First-principles data

| compound | symmetry | functional | result |
|---|---|---|---|
| tetragonal Nb2MoGa2 | P4/mbm, no. 127 | r2SCAN meta-GGA | mean Bader charge on niobium atoms 0.92 e; mean Bader charge on molybdenum atoms -0.09 e; mean Bader charge on gallium atoms -0.88 e |
| monoclinic RbVO(P2O7) | P21/c, no. 14 | r2SCAN meta-GGA | mean Bader charge on rubidium atoms 0.92 e; mean Bader charge on vanadium atoms 2.39 e; mean Bader charge on phosphorus atoms 3.87 e; mean Bader charge on oxygen atoms -1.38 e |
| orthorhombic ZnTeO3 | Pbca, no. 61 | r2SCAN meta-GGA | mean Bader charge on zinc atoms 1.38 e; mean Bader charge on tellurium atoms 2.36 e; mean Bader charge on oxygen atoms -1.25 e |
| GdAl3(BO3)4 | C2 | r2SCAN meta-GGA | mean Bader charge on gadolinium atoms 2.24 e; mean Bader charge on aluminum atoms 2.61 e; mean Bader charge on boron atoms 2.43 e; mean Bader charge on oxygen atoms -1.65 e |
| tetragonal ordered Hf2Ga0.5Al0.5 | P4/mcc, no. 124 | r2SCAN meta-GGA | mean Bader charge on hafnium atoms 0.72 e; mean Bader charge on gallium atoms -1.56 e; mean Bader charge on aluminum atoms -1.31 e |
| K2PbCeS4 | P2/m | r2SCAN+rVV10 | mean Bader charge on potassium atoms 0.81 e; mean Bader charge on lead atoms 1.06 e; mean Bader charge on cerium atoms 1.96 e; mean Bader charge on sulfur atoms -1.16 e |
| mullite-type Bi2Ga4O9 | - | r2SCAN meta-GGA | mean Bader charge on bismuth atoms 1.93 e; mean Bader charge on gallium atoms 1.99 e; mean Bader charge on oxygen atoms -1.31 e |
| cubic GdNi2O4 | Fd-3m, no. 227 | r2SCAN+U | mean Bader charge on gadolinium atoms 2.04 e; mean Bader charge on nickel atoms 1.38 e; mean Bader charge on oxygen atoms -1.20 e |